{"formula": "N DB (backed by 2 Si) near the Si(001)/nitrided SiO2 interface", "case": "1.9 Å into the amorphous SiO2 from interface 2, total charge 0, reaction: N-H + H′2 → N-H′ + HH′", "xc": "r2SCAN+rVV10", "remark": "one path at one site in one model; the same calculation in HSE06 missed its lab check", "energy barrier from the initial state to the transition state [eV]": 3.53, "reverse barrier [eV]": 3.53, "reaction energy [eV]": 0.00}
{"formula": "SiO2 on biaxially strained Si0.75Ge0.25(110) (in-plane lattice constant of Si)", "case": "Si dangling bond (backed by three Si, a centre of the Pb family) near the interface, 0.7 Å into the Si0.75Ge0.25 from interface 2, total charge +1, reaction: Si-H + H on an anion → bare Si + H2", "xc": "HSE06", "remark": "one path at one site in one model; the H2 is bound to the site; an end point may not be fully relaxed; this method missed its lab check", "energy barrier from the initial state to the transition state [eV]": 0.53, "reverse barrier [eV]": 0.11, "reaction energy [eV]": 0.41}
{"formula": "As dangling bond (backed by two Ga and one As) near the interface of Al2O3 on As-terminated GaAs(001)", "case": "1.2 Å into the GaAs from interface 1, the upper As-terminated (001) face of GaAs against Al2O3, total charge 0, reaction: As• + H2 → As-H + H", "xc": "r²SCAN", "remark": "one path at one site in one model; a route with other bond changes is lower; the released atom ends up bonded, not free; not checked against measurements", "energy barrier from the initial state to the transition state [eV]": 0.73, "reverse barrier [eV]": 0.50}
{"formula": "regular O atom near the a-HfO2/a-In2O3 interface", "case": "2.0 Å into the amorphous HfO2 from interface 1, total charge +1, reaction: O-H → H on another O, sought towards the channel's middle", "xc": "r²SCAN", "remark": "one path at one site in one model; not checked against measurements", "energy barrier from the initial state to the transition state [eV]": 0.35, "reverse barrier [eV]": 1.52, "reaction energy [eV]": -1.17}
{"formula": "Ge DB backed by three Ge atoms near the Ge(001)/GeO2 interface", "case": "1.5 Å into the Ge from interface 2, total charge 0, reaction: Ge-H → H in one of that atom's back bonds", "xc": "RPBE", "remark": "one path at one site in one model; not checked against measurements", "energy barrier from the initial state to the transition state [eV]": 0.88, "reverse barrier [eV]": 0.32, "reaction energy [eV]": 0.55}
{"formula": "O vacancy near the interface of monoclinic-phase HfO2(001) on an amorphous SiO2 layer", "case": "2.5 Å into the monoclinic HfO2 from interface 1, total charge +2, reaction: H in the O vacancy + H on a nearby anion → the vacancy + H2", "xc": "HSE06", "remark": "one path at one site in one model; not checked against measurements", "energy barrier from the initial state to the transition state [eV]": 1.18, "reverse barrier [eV]": 0.68, "reaction energy [eV]": 0.50}
{"formula": "near-interface oxygen vacancy in a-Al2O3/a-InGaZn4O7", "case": "0.4 Å into the amorphous Al2O3 from interface 2, total charge +2, reaction: H in the O vacancy + H on a nearby anion → the vacancy + H2", "xc": "HISS", "remark": "one path at one site in one model; more than one step, with one saddle converged; not checked against measurements", "energy barrier from the initial state to the transition state [eV]": 0.95, "reverse barrier [eV]": 0.22}
{"formula": "near-interface oxygen vacancy in a-Al2O3/a-InGaZnO4", "case": "0.7 Å into the amorphous InGaZnO4 from interface 2, total charge +2, reaction: H in the O vacancy + H on a nearby anion → the vacancy + H2", "xc": "HSE06", "remark": "one path at one site in one model; may include a change elsewhere in the stack; not checked against measurements", "energy barrier from the initial state to the transition state [eV]": 1.19, "reverse barrier [eV]": 0.28, "reaction energy [eV]": 0.91}
{"formula": "an O vacancy near the interface of amorphous Al2O3 on amorphous In3GaZn2O8", "case": "1.3 Å into the amorphous In3GaZn2O8 from interface 1, total charge +2, reaction: H in the O vacancy + H on a nearby anion → the vacancy + H2", "xc": "r²SCAN", "remark": "one path at one site in one model; not checked against measurements", "energy barrier from the initial state to the transition state [eV]": 1.15, "reverse barrier [eV]": 0.77, "reaction energy [eV]": 0.38}
{"formula": "threefold-coordinated Ge with two Si and one Ge neighbours and an unpaired dangling bond, near SiO2 on relaxed Si0.5Ge0.5(001)", "case": "0.9 Å into the Si0.5Ge0.5 from interface 1, total charge 0, reaction: Ge• + H2 → Ge-H + H", "xc": "HSE06", "remark": "one path at one site in one model; the released atom ends up bonded, not free; this method missed its lab check", "energy barrier from the initial state to the transition state [eV]": 1.39, "reverse barrier [eV]": 1.23, "reaction energy [eV]": 0.16}
{"formula": "a Si dangling bond (backed by two Si and one O) near the interface of Al2O3 on Si(001)", "case": "0.6 Å into the Si from interface 1, the upper (001) face of Si against Al2O3, total charge 0, reaction: Si-H + HF → Si-F + H2", "xc": "r²SCAN", "remark": "one path at one site in one model; not checked against measurements", "energy barrier from the initial state to the transition state [eV]": 1.64, "reverse barrier [eV]": 1.45, "reaction energy [eV]": 0.19}
{"formula": "missing O atom near the interface of an Al2O3 film on GaN(0001)", "case": "4.7 Å into the amorphous Al2O3 from interface 2, the N face, (000-1), of GaN against Al2O3, total charge +1, reaction: H in the O vacancy → the vacancy + H on a nearby anion", "xc": "r²SCAN", "remark": "one path at one site in one model; not checked against measurements", "energy barrier from the initial state to the transition state [eV]": 3.23, "reverse barrier [eV]": 0.23, "reaction energy [eV]": 3.00}